Computed values

[ωB97X-D3(BJ)] gaseous SiHFI⁺, singlet, cation of: fluoroiodosilyl radical: zero-point energy E_ZP = 0.335 eV
[r²SCAN with HSE06 band edges] HfO2 (Pca21), interstitial W (remark: a lower state may be missing; spin-orbit coupling matters here, and is left out; less sure for a partly filled d or f shell; an unsure finite-size correction; a charge may not be stable; the host's gap may be too narrow): (4+/3+) charge transition level above the VBM = 2.56 eV, (4+/3+) charge transition level below the CBM = 3.52 eV
[ωB97M-V//ωB97X-D3(BJ)] gas-phase dissociation YCl3(OMe2)⁺ → YCl3⁺ + Me2O (remark: not checked against measurements): dissociation energy at 0 K = 2.21 eV
[transition-state theory on CCSD(T)//PBE0-D3(BJ)] gas-phase reaction SiHCl3 + H2O → SiCl3(OH) + H2 (remark: not checked against measurements; the barrier from the reactants' complex may be much higher): log10(k′/s⁻¹), with k′ the pseudo-first-order rate constant at 100 Pa co-reactant and 200 °C = -14.1, log10(k′/s⁻¹), with k′ the pseudo-first-order rate constant at 100 Pa co-reactant and 300 °C = -11.2, log10(k′/s⁻¹), with k′ the pseudo-first-order rate constant at 100 Pa co-reactant and 400 °C = -9.1